Calculated properties

* Ba2 O5 Sc2 (P4/mmm, No. 123), under 6 GPa pressure: HLE16 mean electron effective mass 0.90 m_e
* Zr2TiSe3Te3 (P3m1): rev-vdW-DF2 reflectance at 589 nm 42.18 %, refractive index at 589 nm 2.656, extinction coefficient at 589 nm 2.238, refractive index at 193 nm 1.713, extinction coefficient at 193 nm 1.724
* half-Heusler TiNiGe: SevenNet-l3i5 (machine-learned potential) (remark: without LO-TO splitting) highest zone-center phonon frequency 285 cm-1
* ordered AlAs0.5Sb0.5 (Aem2, No. 39): BEEF-vdW (remark: doubtful: it includes the strain energy of another functional's geometry) formation energy -0.29 eV/atom
* C6H6BIO2 (P-1, No. 2), under 1 GPa pressure: DD-r2SCANH calculated band gap 5.60 eV
* Mo1 P1 Sb1 (Cmc21, No. 36), -2.4% equibiaxial strain in (100): DFT (LDA) density of states within about 0.2 eV of the Fermi level 0.263 states/eV per atom
* Ga1 Mg3 Sn4 (Pmmm, No. 47), (001)-plane biaxial strain: +1%, cell clamped out of plane: DFT-r2SCAN density of states within about 0.2 eV of the Fermi level 0.406 states/eV per atom
* Al1 Ir1 Rh1 Ti1 (I-4m2, No. 119), keeping the TiIrRhGa lattice: r2SCAN+SOC calculated band gap 0.00 eV
* half-Heusler HfPtPb: DFT-PBEsol volume 21.8 Å³/atom
* Lu6 Se5 (C2/m, No. 12): r2SCAN+D3(BJ)-ATM density of states within about 0.4 eV of the Fermi level 0.524 states/eV per atom
* Au1 Cu2 In2 (I4mm, No. 107): DFT-r2SCAN density of states within about 0.2 eV of the Fermi level 0.342 states/eV per atom
* Ba1 Na1 Nb1 O6 Pb1 (F-43m, No. 216): MACE-MPA-0 (machine-learned potential) bulk modulus 129 GPa
* Mg1 S3 Ti1 (C2/c, No. 15): MACE-MPA-0 (machine-learned potential) formation energy -1.18 eV/atom
* ordered Sc2S0.5Te2.5 (C2/m, No. 12): DFT-HSE06 density of states within about 0.2 eV of the Fermi level 0.094 states/eV per atom
* Co1 V7 (Pm-3, No. 200): MACE-MPA-0 (machine-learned potential) formation energy -0.06 eV/atom
* H1 Nb1 S2 (R3m, No. 160): optB88-vdW calculated smallest direct gap 2.048 eV